DFT results

La2NiTiO6 (space group P21/c), (010) surface, 8.3 Å film by optPBE-vdW (remark: doubtful: it includes the strain energy of another functional's geometry) => γ$_{surf}$ 1.25 J/m2
TaNb5Ru6 (space group Immm) by GGA-PBEsol (remark: without LO-TO splitting) => highest-frequency Γ mode without LO–TO splitting 242 cm-1
WMg$_{3}$N$_{3}$ (space group Cmcm), (001) facet, 11.1 Å slab by HSE (remark: doubtful: it includes the strain energy of another functional's geometry) => γ$_{surf}$ 1.06 J/m2
U2SO3Cl4 (space group R3m) by r2SCAN+D3(BJ) => cell volume per atom 21.7 Å³/atom